Simulation summary

compound, symmetry, case, theory, ΔE vs. the undeformed cell [meV/atom], average of the two in-plane principal stresses (tension taken as positive) [GPa]
BaCu2GeSe4, I222, (001) in-plane biaxial strain of +0.75%, r²SCAN, 0.646, 0.525
ordered Sc0.5In0.25Al0.25N, Pm, (010) in-plane biaxial strain of +1%, r²SCAN, 1.727, 2.248